DFT results

Crystal  Symmetry  System  Method  Electron work function [eV]
BaGa₂Ge₂(101̄1) surface  P3̄m1  13.4 Å thick  PBEsol  3.5
WPd₃  -  thin film exposing the (100) face, t_film ≈ 9 Å, surface ∥ parent {0001}_hex, Au replacing the outermost Pd  r²SCAN  5.2